Q: What does DFT (PBEsol) give for NiRh2 (I4/mmm)?
A: The ρ is 11.68 g/cc, the average nearest-neighbor distance is 2.557 Å, the length of lattice vector a is 2.648 Å, the cell parameter along the c axis is 10.73 Å and the ⟨d⟩ from the Rh site to its 12 NNs is 2.619 Å.

Q: What does DFT (PBEsol) give for CrO6W (P4/nmm)?
A: The ρ is 5.011 g/cc, the average nearest-neighbor distance is 1.708 Å, the length of lattice vector a is 5.059 Å, the cell parameter along the c axis is 8.591 Å and the ⟨d⟩ from the Cr site to its 5 NNs is 1.736 Å.

Q: What does rev-vdW-DF2 give for WSeTe (P-3m1) (P-3m1 order with 14% unlike pairs)?
A: The ρ is 9.417 g/cc, the average nearest-neighbor distance is 2.616 Å, the length of lattice vector a is 3.418 Å and the cell parameter along the c axis is 27.22 Å.

Q: What does r2SCAN+D3(BJ) give for Al2Ge4O11 (P-1)?
A: The ρ is 3.781 g/cc, the average nearest-neighbor distance is 1.737 Å, the length of lattice vector a is 5.278 Å, the cell parameter along the b axis is 5.299 Å, the cell parameter along the c axis is 9.446 Å and the ⟨d⟩ from the Al site to its 5 NNs is 1.848 Å.

Q: What does r2SCAN meta-GGA give for AgInTe2 (P-421m)?
A: The ρ is 6.826 g/cc, the average nearest-neighbor distance is 2.882 Å, the length of lattice vector a is 7.290 Å, the cell parameter along the c axis is 4.375 Å and the ⟨d⟩ from the In site to its 6 NNs is 3.030 Å.
Measurements on AgInTe2 (chalcopyrite, I-42d) find a density of 6.12 g/cm³ (X-ray).

Task: estimate the DFT (PBEsol) result for CoIrSi4 (R-3m).
Answer: ρ 7.265 g/cc, average nearest-neighbor distance 2.314 Å, length of lattice vector a 3.853 Å, cell parameter along the c axis 19.39 Å and ⟨d⟩ from the Ir site to its 8 NNs 2.447 Å

Q: What does DFT (PBE) give for GeHf (P-3m1)?
A: The ρ is 10.18 g/cc, the average nearest-neighbor distance is 2.634 Å, the length of lattice vector a is 3.522 Å, the cell parameter along the c axis is 7.624 Å and the ⟨d⟩ from the Hf site to its 4 NNs is 2.884 Å.

Task: estimate the DFT (PBEsol) result for AuBi2CuSn6 (C2).
Answer: ρ 9.173 g/cc, average nearest-neighbor distance 2.793 Å, length of lattice vector a 6.505 Å, cell parameter along the b axis 11.94 Å, cell parameter along the c axis 6.486 Å and β (conventional cell) 90.11 degrees